Simulation summary

* Zn₄Cd₄S₇Se [P3m1]: DFT-PBE atomic volume 23.5 A^3/atom
* rutile-type iron difluoride, uniaxially strained by +1% along [100]: DFT-PBE computed bandgap energy 0.37 eV
* Zn₄Mg₂S₃Te₃ [P3m1]: DFT-PBEsol lattice parameter a 4.127 Å, cell length c 20.14 Å, crystal density 4.410 g/cc, ⟨dNN⟩ 2.424 Å
* ZnSn₂CuO₄ [P4mm]: PBE+D3(BJ) formation energy -1.04 eV atom⁻¹
* Zn₃SSe₂ [Imm2]: DFT (LDA) electron effective mass 0.11 m_e
* PbMnCa [P4/nmm]: LAK (remark: not the ground state) electronic density of states near the Fermi level (within about 0.2 eV) 0.578 states/eV per atom, spin polarization near EF -48.68 %, highest spin magnetic moment among all atomic sites 4.120 μ_B
* Al₂InAsP₂ [Cm]: DFT-PBEsol computed lowest direct bandgap 1.592 eV
* Sn₂HfN₄ [Pm], with the lattice vectors of GeSn₂N₄: DFT-HSE06 computed lowest direct bandgap 2.234 eV
* SnGeSe₄, nanosheet, biaxial in-plane strain ε = -1.2%: PET-OMAD-S (machine-learned potential) elastic strain energy 3.147 meV/atom, avg. in-plane σ2D (tension > 0) -1.083 N/m
* AlCuAu₂ [I-4m2]: DFT-PBEsol formation energy -0.29 eV atom⁻¹
* SnHfZn₂O₆ [R3], P = 16 GPa: DFT-PBEsol electron effective mass 0.32 m_e
* rubidium lead trichloride [Pm-3m], P = 2 GPa: DFT (LDA) atomic volume 31.3 A^3/atom
* cubic rubidium nickel trifluoride: DFT-PBE (remark: doubtful) harmonic average of the effective mass of holes over crystal directions 9.242 m_e
* wurtzite aluminium arsenide, (0001) in-plane biaxial strain of +3%, no out-of-plane cell relaxation: GW (G0W0 from PBE) computed bandgap energy 1.90 eV [experiment: unstrained AlAs (zincblende, F-43m): band gap = 2.15 eV (300 K, indirect)]
* Cd₃Pb₃S₂Se₄ [P4mm], under biaxial strain of -1.6% in the (110) plane: DFT-PBE elastic strain energy 5.747 meV/atom, average of the two in-plane principal stresses (tension taken as positive) -2.166 GPa
* Ti₂YLaSe₆ [Fm-3m]: SevenNet-0 (machine-learned potential) formation energy -1.20 eV atom⁻¹